Ti4Ir3 [P-1], neutral Ir vacancy (site 3 of 3), 28-atom cell | DFT (LDA) | density of states N(E) averaged over approximately EF ± 0.4 eV 0.850 states/eV per atom
ordered Ga0.4Al0.6As0.8Sb0.2 [#44], V_Al^0 defect (site 1 of 3), 30-atom cell, from the pure elements | DFT-r2SCAN | formation energy E_f 4.32 eV
Ca5Ga3 [#69], Ca_Ga^0 defect (site 2 of 3), 32-atom cell | DFT-HSE06 (remark: doubtful: the average over energy may be far from the value at the Fermi level itself, and can even change the other way) | density of states N(E) averaged over approximately EF ± 0.4 eV 0.569 states/eV per atom
Sc5IrPt4 [#123] | PET-OMat-S (machine-learned potential) (remark: doubtful: the cell is unstable against strain in DFT) | GH 40.52 GPa | Young's modulus (Voigt–Reuss–Hill average) 110.7 GPa | stiffness matrix element C11 165.8 GPa | stiffness matrix element C12 122.2 GPa | stiffness matrix element C13 122.6 GPa | stiffness matrix element C33 175.0 GPa